Calculated properties

Crystal; Space group; Functional; Unscreened free-electron (Drude) plasma energy [eV]; Smallest principal value of unscreened ħω_p [eV]; −ε1/ε2 at 633 nm; Solar absorptance at zero transmittance [%]; Visible transmittance T_vis at a film thickness of 10 nm [%]; Hyperbolic bandwidth [eV]
Au8Zn2Al3; Cmmm; r²SCAN; 6.83; 6.17; 1.7; 18; 27; 0.00